Simulation summary

H at the Σ = 9 (221)[1-10] symmetric tilt grain boundary in fcc Cu, interstitial solute, areal density 5.21 nm⁻² by r²SCAN -> minimum H-Cu distance 1.79 angstrom, H solute Bader net charge -0.27 e, change in grain boundary normal expansion with respect to the clean boundary 0.08 angstrom
near-interface O dangling bond back-bonded to two Al for amorphous Al2O3 on monolayer MoS2, depth in a-Al2O3 = 1.8 Å, relative to interface 1 by r²SCAN+rVV10 (remark: one site in one model; shallow levels aren't counted) -> lowest-energy charge state throughout the monolayer MoS2 gap -1 e
TiAl3 [I4/mmm, No. 139], interstitial Cl diffusion, fastest diffusion direction, in the (001) plane, p(HCl) = p(H2) = 1 bar, assuming a dilute solution and no compound formation by r²SCAN+rVV10 + harmonic transition-state theory on rescaled r²SCAN geometries and vibrations (remark: not checked against measurements) -> log10 permeability in atoms/(m·s) at 100 °C -48.0, log10 permeability in atoms/(m·s) at 400 °C -19.0, log10 permeability in atoms/(m·s) at 800 °C -5.5
product complex of the gas-phase ligand exchange Al(CH3CH(CH3)O)(CH3)2 + Zn(C2H5)2 → Al(CH3CH(CH3)O)(C2H5)(CH3) + Zn(C2H5)(CH3), total electron spin 0 by ωB97M-V//ωB97X-D3(BJ) (remark: not checked against measurements) -> relative enthalpy ΔH at 298 K (isolated reactants taken as zero) -89.3 kJ mol⁻¹